{"formula": "Co2 In1 Nb2 Sb1", "sg": "I-42d", "xc": "r²SCAN", "principal component of the electric field gradient at the antimony site [×10²¹ V/m²]": 1.10, "EFG asymmetry parameter η at the Sb site": 0.00, "magnitude of the Sb quadrupole coupling constant [MHz]": 14.4, "highest ν_NQR(Sb) [MHz]": 4.33}